HfSn4SSe9, As substituting for Se (site 2 of 9) in a sheet, 1 in 18
functional: optB86b-vdW
remark: doubtful
electron work function: 5.92 eV

NbTi2Te6 [C2/m], 2D form, 2 ML
functional: DFT-LDA
electron work function: 4.95 eV

Y3RhPd2InSn2 [Amm2], (010) surface plane, thickness t = 6.6 Å
functional: GGA-PBEsol
electron work function: 3.50 eV

MoVSeTe3 [C2/m], 2D form, 4 ML
functional: r2SCAN+rVV10
electron work function: 5.03 eV

UNI [P4/nmm], sheet, 2 layers
functional: BEEF-vdW
remark: doubtful
electron work function: 4.74 eV

HfZr2Se3Te3, arsenic replacing tellurium (site 3 of 3) in a sheet, 1 out of 9
functional: vdW-DF3-opt2
remark: doubtful
electron work function: 5.45 eV

Ag7Cu2 [P-1], (100) surface plane, thickness t = 9.3 Å
functional: r²SCAN
electron work function: 4.11 eV

Pd3AsSe [C2/m], (001) surface, 12.8 Å film
functional: r²SCAN
electron work function: 4.98 eV

PdIn, thin film exposing the (001) face, ca. 10 Å thick, outermost indium exchanged for cadmium
functional: GGA-PBEsol
electron work function: 4.51 eV

Co5Pd [P4/mmm], (110) surface plane, thickness t = 7.2 Å
functional: MS-B86bl
electron work function: 4.34 eV

ordered Ta3W0.5Mo0.5 [I4/mmm], (100) surface plane, thickness t = 11.4 Å
functional: r2SCAN+SOC
electron work function: 4.81 eV

CoPt2Cu [R3m], (11-20) surface plane, thickness t = 6.7 Å
functional: r²SCAN
electron work function: 4.75 eV

NiHfAs2, thin film exposing the (001) face, with a thickness of about 13 Å, orientation given in the ordered crystal's own axes
functional: DFT-LDA
electron work function: 4.78 eV

Sc4WRu5 [P4/mmm], (101) surface plane, thickness t = 12.3 Å
functional: r²SCAN
electron work function: 3.44 eV

Rh3BSn [P4/mbm], (100) surface, 11.4 Å film
functional: r²SCAN
electron work function: 4.26 eV

Sc4O5 [I4/m], (001) surface, 8.6 Å film
functional: GGA-PBEsol
electron work function: 1.45 eV